Simulation summary

Task: estimate the PBEsol result for rhombohedral KYSSe (R3m).
Answer: static ε_r 12.2

Q: What does PBEsol give for monoclinic calcium magnesium nitride (CaMg5N4) (C2) (remark: doubtful)?
A: The static ε_r is 15.0.